First-principles data

| compound | space group | system | method | remark | result | measured |
|---|---|---|---|---|---|---|
| Li₅NCl₂ | R-3m, #166 | O_N, 1 in every 4 substituted | PBE0 | - | calculated gap between filled and empty levels 0.000 eV | - |
| (010) Sc₂TiSiO₇ surface | Cm, #8 | t_film = 4.3 Å | HSE03 | - | calculated smallest direct gap 4.828 eV | - |
| ordered InSb₀.₅As₀.₅ | P-4m2, #115 | - | PET-OMat-S (machine-learned potential) | - | bulk modulus 44 GPa | - |
| (100) IrPt surface | C2/m, #12 | t_film = 4.5 Å | GGA-PBE | - | mean distance to the nearest neighbour 2.677 Å; distance between the film's outermost nuclei 2.455 Å; shortest distance between two atoms 2.592 Å | - |
| LaLuAl₂O₆ | I-42m, #121 | - | RPBE+D3 | doubtful: it includes the strain energy of another functional's geometry | formation energy -3.12 eV per atom | - |
| LaYAl₂O₆ | R32, #155 | Hf_Y, 1 in every 4 substituted | GGA-PBEsol | doubtful: the moment doesn't fit the electron count, so bands are partly filled on this k-mesh | net spin moment of the cell 0.853 μB; largest spin moment on one atom 0.377 μB | - |
| PtSeTe | P3m1 | (11-20) surface, 7.8 Å film | GGA-PBEsol | - | mean distance to the nearest neighbour 2.511 Å; distance between the film's outermost nuclei 5.983 Å; shortest distance between two atoms 2.425 Å | - |
| BaSrTi2O6 | R3m | - | optB88-vdW | - | calculated widest gap near the Fermi level 2.155 eV; calculated gap between filled and empty levels 2.155 eV | Ba0.5Sr0.5TiO3 (alloy, Pm-3m): optical gap 3.2 eV (film, spin-coated at 8000 rpm on Si(100), annealed 850 C, reflectance Tauc plot) |
| ordered Hf₀.₅Zr₀.₅O₂ | P-4m2, #115 | neutral Vac_Zr, biaxially strained by +2.4% in the (001) plane, supercell of 24 atoms, pure-element chemical potentials | GGA-PBE | - | formation energy 15.53 eV | - |
| (100) Ga₂AlAsSb₂ surface | Imm2, #44 | t_film = 4.3 Å | r²SCAN | - | surface energy 0.52 J/m² | - |
| RuCuAl₄ | P4/nmm, #129 | - | GGA-PBE | - | bulk modulus 106 GPa | - |
| ordered Al₀.₂Sc₀.₈N | R-3m, #166 | neutral Vac_N (site 3 of 3), supercell size: 40 atoms | r²SCAN | - | mean outward shift of the defect site's first shell of neighbours 0.060 Å; largest shift of a host atom 0.062 Å | - |